First-principles data

1. TiCu2 [P63/mmc]: PET-OMat-S (machine-learned potential) enthalpy of formation -0.06 eV/atom
2. rhombohedral Ni4MgO8 [R-3m]: optPBE-vdW (remark: not the ground state) largest atomic spin magnetic moment 1.542 μ_B